Simulation summary

[rev-vdW-DF2] dissociation of adsorbed CH3NC(CH3)NCH into adsorbed CH3NC(CH3)NC and H on Ru(10-15) (remark: not checked against measurements): reaction energy at infinite separation of the adsorbed species = -0.46 eV